When an As_{In}^{0} center (next to 1 As and 3 P) in AsIn2P in #160 (28-atom cell, from the pure elements) is calculated with MACE-MPA-0 (machine-learned potential), the formation energy is 1.54 eV.
When a neutral Ge-on-Pb antisite (next to 1 Ge and 3 Si) in Pb3Ge2Si in P3m1 (24-atom cell, from the pure elements) is calculated with GGA-PBE, the formation energy is -0.20 eV.
We ran LDA on a neutral Ti interstitial in Zr3TiO8 in I-42m (24-atom cell, from the pure elements) (remark: doubtful: it includes the strain energy of another functional's geometry) and found that its formation energy is 0.30 eV.
We ran PET-OMat-S (machine-learned potential) on a neutral Li interstitial in Mo2S3Te in P3m1 (36-atom cell, from the pure elements) (remark: doubtful: it includes the strain energy of another functional's geometry) and found that its formation energy is -0.70 eV.
When a neutral O vacancy (3-fold site) in HfZr2TiO8 in P-42m (24-atom cell, from the pure elements) is calculated with GGA-PBE (remark: doubtful: it includes the strain energy of another functional's geometry), the formation energy is 5.64 eV.
When a neutral H interstitial in NbO2 in I41/a (24-atom cell, O-rich) is calculated with rSCAN (remark: doubtful: it includes the strain energy of another functional's geometry), the formation energy is 1.04 eV.
When an Al_{i}^{0} center in Al4GeO8 in #12 (26-atom cell, from the pure elements) is calculated with GGA-PBEsol, the formation energy is 1.32 eV.
When a neutral Si-on-Zn antisite in MgZnSiO4 in Imma (28-atom cell, from the pure elements) is calculated with MACE-MPA-0 (machine-learned potential), the formation energy is 1.07 eV.
We ran MACE-MPA-0 (machine-learned potential) on a Ga_{i}^{0} center in GaIn2PbSr2 in #156 (24-atom cell, from the pure elements) and found that its formation energy is 0.54 eV.
We ran r²SCAN on an In_{Te}^{0} center (site 2 of 2) in In4Te3 in #166 (28-atom cell, Te-rich) and found that its formation energy is 1.55 eV.
When a P_{As}^{0} center in AsIn3P2 in #119 (30-atom cell, from the pure elements) is calculated with PW91 (remark: doubtful: it includes the strain energy of another functional's geometry), the formation energy is -0.10 eV.
We ran r²SCAN on a neutral Cl vacancy in CaCH2O3Cl in C2/m (32-atom cell, from the pure elements) (remark: doubtful: it includes the strain energy of another functional's geometry) and found that its formation energy is 4.05 eV.
When a neutral Ge vacancy in HfGe2Si3N8 in C2 (28-atom cell, from the pure elements) is calculated with LDA (remark: doubtful: it includes the strain energy of another functional's geometry), the formation energy is 5.50 eV.
We ran r²SCAN on a V_{Ru}^{0} center (next to 8 Ru) in AlRu3 in #225 (32-atom cell, Al-rich) (remark: doubtful: it includes the strain energy of another functional's geometry) and found that its formation energy is 0.81 eV.
We ran r2SCAN+SOC on a Ti_{Hf}^{0} center in HfNTi in #65 (24-atom cell, from the pure elements) (remark: doubtful: it includes the strain energy of another functional's geometry) and found that its formation energy is -0.05 eV.
We ran GGA-PBEsol on a Te_{Se}^{0} center (3-fold site) in a sheet of Sb3ScSe2Te4 (20-atom cell, from the pure elements) (remark: doubtful: it includes the strain energy of another functional's geometry) and found that its formation energy is 0.52 eV.